Computed values

We ran DFT (PBE) on F substituting for O (next to 2 Re) in WReO6 (P4/mmm) (1 in 24) (remark: doubtful) and found that its substitution energy is -1.09 eV. When the Br(Se) defect (site 2 of 6) in a sheet of Hf1 Se8 Zr3 (1 out of 24) is calculated with DFT-LDA (remark: doubtful: it includes the strain energy of another functional's geometry), the substitution energy is -0.07 eV. When the Mg(Si) defect (next to 4 Si) in tetragonal C1 Ge2 Si5 (#82) (1 out of 20) is calculated with MACE-MPA-0 (machine-learned potential), the substitution energy is 1.06 eV. We ran DFT (PBE) on the Ge(N) defect in nitratine (NaNO₃) (#167) (1 out of 6) (remark: doubtful: it includes the strain energy of another functional's geometry) and found that its substitution energy is 0.31 eV. When Bi substituting for Sb in LiCaSb (P4/nmm) (under +1% of biaxial strain in the (001) plane (on the ordered crystal's own axes), 1 in 8) is calculated with PET-OMat-S+D3(BJ) (machine-learned potential), the substitution energy is 0.44 eV. We ran DFT (PBE) on the Al(Si) defect (site 2 of 5) in trigonal Ge7 Si5 (#156) (1 out of 15) and found that its substitution energy is 0.24 eV. When the Zr(V) defect in tetragonal K2 Mn1 O7 V2 (#113) (1 out of 4) is calculated with DFT (PBEsol), the substitution energy is -0.66 eV. When the Cd(Li) defect in ilmenite-type LiNbO₃ (1 out of 8) is calculated with DFT (PBEsol) (remark: doubtful: it includes the strain energy of another functional's geometry), the substitution energy is 3.54 eV. We ran PET-OMat-S (machine-learned potential) on the Ni(Rh) defect (4-fold site) in hexagonal As4 Mg1 Rh6 (#187) (1 out of 18) and found that its substitution energy is 0.44 eV. We ran DFT (PBEsol) on the C(P) defect in trigonal Ca1 Cd2 P2 (#164) (1 out of 12) and found that its substitution energy is 3.83 eV. When As substituting for Si (14-fold site) in ZrTiGe2Si2 (C2) (1 in 12) is calculated with DFT (PBEsol), the substitution energy is -0.31 eV. When the As(Sb) defect in tetragonal Ge1 Nb1 Sb1 (#129) (1 out of 8) is calculated with DFT (PBEsol), the substitution energy is -0.14 eV.